near-interface V_O–N complex for La-doped HfO2/SiO2 on Si(001), depth 0.2 Å in the amorphous HfO2, from interface 2 (the first interface between SiO2 and HfO2)
functional: HISS
remark: one site in one model; the same calculation in HSE06 missed its lab check
(0/-1) charge transition level above the Si VBM: 0.01 eV

Ni in Fm-3m, No. 225, self-supporting film (orientation (111), thickness 0.8 nm), number of atomic layers: 4, T: 300 K, transport axis: [1-21]
functional: r2SCAN on rescaled PBEsol geometries
remark: not checked against measurements
width-normalized ballistic conductance at ΔEF = -0.2 eV: 14.6 G₀/nm
width-normalized ballistic conductance at ΔEF = -0.1 eV: 14.6 G₀/nm
width-normalized ballistic conductance at ΔEF = +0.1 eV: 16.2 G₀/nm
width-normalized ballistic conductance at ΔEF = +0.2 eV: 16.4 G₀/nm

single Sc-for-Mo substitution 1.5 Å under the terminating Si plane of Mo3Si(110)
functional: RPBE on rescaled rev-vdW-DF2 geometries
remark: the same calculation in rev-vdW-DF2 missed its lab check on pure metals
substitution energy E_sub (Sc on the Mo site, elemental solid reference states): 0.10 eV
energy of segregation from the corresponding site 4.1 Å deep to this site (negative if favorable): -0.01 eV

net deposition reaction 2Ni(PF3)4(g) + 4SiHCl3(g) = Ni2Si(s) + 3SiCl4(g) + 8PF3(g) + 2H2(g)
functional: rev-vdW-DF2
remark: this method missed its lab check, putting depositions too far uphill
ΔEel for the reaction: 2.20 eV
ΔrG at 200 °C, pi = 1 bar for every gas: -3.23 eV
ΔrG at 300 °C, pi = 1 bar for every gas: -4.24 eV
ΔrG at 400 °C, pi = 1 bar for every gas: -5.22 eV